Computed values

We ran PET-OMAD-S (machine-learned potential) on GaAl3As2BiSb (Cm, #8) and found that its formation energy from the elements is -0.17 eV atom⁻¹. We ran SCAN on TaS2H (R3m) (remark: doubtful: it includes the strain energy of another functional's geometry) and found that its formation energy from the elements is -0.99 eV atom⁻¹. We ran DFT (r2SCAN) on LiSeO3F (C2/m, #12) (remark: doubtful: it includes the strain energy of another functional's geometry) and found that its formation energy from the elements is -1.39 eV atom⁻¹. We ran BLYP on BaLa2Co (R3m) (remark: doubtful: it includes the strain energy of another functional's geometry) and found that its formation energy from the elements is -0.12 eV atom⁻¹. We ran DFT-PBEsol on BaAu2P4 (I4/mmm) and found that its formation energy from the elements is -0.42 eV atom⁻¹. We ran BEEF-vdW on Zr2TiSnS6Se2 (Cm, #8) and found that its formation energy from the elements is -1.19 eV atom⁻¹. When Sr6As3ICl2 (C2/m, #12) is calculated with TM, the formation energy from the elements is -1.69 eV atom⁻¹. When GeSi6C (P-42m) is calculated with vdW-DF2 (remark: doubtful: it includes the strain energy of another functional's geometry), the formation energy from the elements is 0.23 eV atom⁻¹. When the scandium zinc indium silicide Sc3ZnIn3Si2 (P-62m, #189) is calculated with DFT (r2SCAN), the formation energy from the elements is -0.43 eV atom⁻¹. We ran DFT (r2SCAN) on the yttrium scandium aluminum silicide YSc3Al4Si4 (Cm, #8) and found that its formation energy from the elements is -0.63 eV atom⁻¹. We ran TPSS on ordered Nb2CSe0.5S0.5Te (Cm, #8) (remark: doubtful: it includes the strain energy of another functional's geometry) and found that its formation energy from the elements is -0.77 eV atom⁻¹. When GaSb2BAs4 (P3m1, #156) is calculated with hybrid DFT (HSE06), the formation energy from the elements is 0.19 eV atom⁻¹. We ran PET-OMat-S (machine-learned potential) on intermetallic Ta4Pd5Au (Cmmm, #65) and found that its formation energy from the elements is -0.29 eV atom⁻¹. When NaLi2O3 (R32) is calculated with DFT-PBEsol, the formation energy from the elements is -1.19 eV atom⁻¹. We ran PET-OMAD-S (machine-learned potential) on the beryllium mercury zinc sulfide BeHgZnS3 (Imm2, #44) and found that its formation energy from the elements is -0.66 eV atom⁻¹. When ScAuZnAl (F-43m) is calculated with DFT (r2SCAN), the formation energy from the elements is -0.58 eV atom⁻¹. We ran WC on intermetallic Zr2TiAu (P4/mmm, #123) and found that its formation energy from the elements is -0.30 eV atom⁻¹. We ran PET-OMat-S (machine-learned potential) on ordered CdSe0.125Te0.875 (P-4m2, #115) and found that its formation energy from the elements is -0.48 eV atom⁻¹. When ordered Cd0.5Zn0.5Al1.5In0.5O4 (Cm, #8) is calculated with DFT-PBEsol, the formation energy from the elements is -2.19 eV atom⁻¹. When Ti2SiGeO8 (I-4m2) is calculated with SevenNet-0 (machine-learned potential), the formation energy from the elements is -2.50 eV atom⁻¹. When PbZn3Se2Te2 (Cm, #8) is calculated with DFT (LDA), the formation energy from the elements is -0.30 eV atom⁻¹. We ran DFT (r2SCAN) on ordered Rb0.6Na0.4I (Immm, #71) and found that its formation energy from the elements is -1.72 eV atom⁻¹. When In2Al4P3As3 (P3m1, #156) is calculated with DFT-PBEsol, the formation energy from the elements is -0.38 eV atom⁻¹. When AgCuZnSiSe4 (I-4, #82) is calculated with DFT (r2SCAN), the formation energy from the elements is -0.46 eV atom⁻¹. When Nb8Cr (I4/mmm) is calculated with hybrid DFT (HSE06), the formation energy from the elements is 0.15 eV atom⁻¹. We ran hybrid DFT (HSE06) on ordered Zr0.75Hf0.25Al2 (P3m1, #156) (remark: doubtful: it includes the strain energy of another functional's geometry) and found that its formation energy from the elements is -0.59 eV atom⁻¹. When the mercury zinc selenide Hg5Zn2Se7 (I-4m2, #119) is calculated with SG4, the formation energy from the elements is -0.30 eV atom⁻¹. When the titanium antimonide Ti3Sb (Cmcm, #63) is calculated with DFT-PBEsol, the formation energy from the elements is -0.42 eV atom⁻¹. When Ti3WRu4 (P4/mmm) is calculated with r²SCAN+SOC (remark: doubtful: it includes the strain energy of another functional's geometry), the formation energy from the elements is -0.56 eV atom⁻¹. We ran hybrid DFT (HSE06) on the vanadium tantalum nitride VTa2N3 (R32, #155) and found that its formation energy from the elements is -1.29 eV atom⁻¹. We ran DFT (LDA) on BeCu2SnS4 (I-4) and found that its formation energy from the elements is -0.64 eV atom⁻¹. We ran PET-OMat-S (machine-learned potential) on intermetallic Zr2AgAl3 (R-3m, #166) and found that its formation energy from the elements is -0.46 eV atom⁻¹.